{"formula": "BaCu2O2(103) surface", "sg": "I41/amd", "xc": "r2SCAN meta-GGA", "E_surf [J/m²]": 0.73}
{"formula": "NdRh2P2(112) surface", "sg": "P4/nmm", "xc": "r2SCAN meta-GGA", "E_surf [J/m²]": 1.14}
{"formula": "Hf5Ag3N(10-10) surface", "sg": "P63/mcm", "xc": "r2SCAN meta-GGA", "E_surf [J/m²]": 1.82}
{"formula": "KCu3Sb2(20-5) surface", "sg": "C2/m", "xc": "r2SCAN meta-GGA", "E_surf [J/m²]": 0.41}
{"formula": "HfRh3Ge2(11-20) surface", "sg": "P63/mmc", "xc": "r2SCAN meta-GGA", "E_surf [J/m²]": 1.81}
{"formula": "PbCuAsS3(111) surface", "sg": "Pmn21", "xc": "r2SCAN+rVV10", "E_surf [J/m²]": 0.49}
{"formula": "Pd3Au2Bi(10-10) surface", "sg": "P-3m1", "xc": "r2SCAN meta-GGA", "remark": "perhaps lowered by a distortion", "E_surf [J/m²]": 1.05}
{"formula": "Ga16Al16As31P(131) surface", "sg": "Fmm2", "xc": "r2SCAN meta-GGA", "E_surf [J/m²]": 0.96}
{"formula": "NaCl-type tin monoarsenide(210) surface", "xc": "r2SCAN+rVV10", "E_surf [J/m²]": 0.70}
{"formula": "KErTe2(10-11) surface", "sg": "R-3m", "xc": "r2SCAN+rVV10", "E_surf [J/m²]": 0.56}
{"formula": "BiFe7(PO4)8(102) surface", "sg": "P1", "xc": "r2SCAN+U", "remark": "perhaps lowered by a distortion", "E_surf [J/m²]": 0.55}
{"formula": "Cd5OS4(101) surface", "sg": "I-4m2", "xc": "r2SCAN meta-GGA", "E_surf [J/m²]": 0.56}
{"formula": "MgHgCd2Te4(102) surface", "sg": "I-42m", "xc": "r2SCAN+rVV10", "E_surf [J/m²]": 0.37}
{"formula": "CePd5As", "sg": "R-3", "case": "(10-14) surface", "xc": "r2SCAN meta-GGA", "E_surf [J/m²]": 1.38}
{"formula": "Ti3Tc(112) surface", "sg": "Immm", "xc": "r2SCAN meta-GGA", "E_surf [J/m²]": 2.29}
{"formula": "Ca7Ge3N2(001) surface", "sg": "I4/mmm", "xc": "r2SCAN meta-GGA", "E_surf [J/m²]": 0.39}
{"formula": "ZrPd2Cu(111) surface", "sg": "I4/mmm", "xc": "r2SCAN meta-GGA", "E_surf [J/m²]": 1.96}
{"formula": "SrGaSn(10-12) surface", "sg": "P63/mmc", "xc": "r2SCAN+rVV10", "E_surf [J/m²]": 0.92}
{"formula": "YZnAl(0001) surface", "sg": "P63/mmc", "xc": "r2SCAN meta-GGA", "E_surf [J/m²]": 1.34}
{"formula": "Ba2GaN(110) surface", "sg": "Pnma", "xc": "r2SCAN meta-GGA", "E_surf [J/m²]": 0.49}
{"formula": "VFe4(102) surface", "sg": "Fmmm", "xc": "r2SCAN meta-GGA", "E_surf [J/m²]": 2.57}
{"formula": "HfZrO(302) surface", "sg": "P21/c", "xc": "r2SCAN meta-GGA", "E_surf [J/m²]": 2.04}
{"formula": "Ta3W2(103) surface", "sg": "I4/mmm", "xc": "r2SCAN meta-GGA", "E_surf [J/m²]": 3.18}
{"formula": "NiAs2O4(110) surface", "sg": "P42/mbc", "xc": "r2SCAN+U", "E_surf [J/m²]": 0.36}